Compound  Case  Functional  Remark  Result
bare Cu(111)  reaction [C3H7Cl2Si]* + HfCp(NMe2)3 → NMe2* + [C3H7Cl2Si]Hf(C5H5)(NMe2)2* (HfCp(NMe2)3 = (cyclopentadienyl)tris(dimethylamido)hafnium) at a full inhibitor layer of trichloro(propyl)silane (bound by Si(nPr)Cl3 → SiC3H7Cl2* + Cl*; 2.0 per nm²), 1.48 nm² cell  rev-vdW-DF2//r²SCAN+rVV10  not checked against measurements; a product has no bond to the surface, and might desorb; other bonds change too  reaction energy (from the separated reactants to the adsorbed products) -0.44 eV
unimolecular decomposition of CF2Cl(g) to CF2(g) and Cl(g)  -  B2GP-PLYP-D3(BJ)//ωB97X-D3(BJ)  not checked against measurements  bond dissociation energy at 0 K 2.09 eV